Simulation summary

## baddeleyite-type HfO₂, N(O)–Sc(Hf) complex, charge -1, spin 1/2, on the O site with 4 Hf at a mean 2.20 Å, about C1 symmetry, nucleus: Hf with 6 O at 2.08 to 2.24 Å and 1 N at 2.19 Å, 2.19 Å from the atom with the most spin
DD-PBE0 on HSE06 geometries results
remark: this charge is never the stable one; the isotropic part lacks core polarization
¹⁷⁷Hf Fermi contact hyperfine interaction: -18.3 MHz
axial part (A∥ − A_iso)/2 of the ¹⁷⁷Hf hyperfine tensor: -0.84 MHz